Computed values

[r2SCAN+rVV10] (010) surface of α-MoO3 with 7.0 HBr per nm² adsorbed on the clean surface, surface area of 1.29 nm² per cell (remark: a rebuilt layer, which a real surface needn't reach; from a provisional projection; the slab may be too thin): mean ICOHP per Br–Mo bond, added Br with 1 Mo neighbours = -4.12 eV, mean BO(Br–Mo) by ICOBI, added Br bonded to 1 Mo = 0.93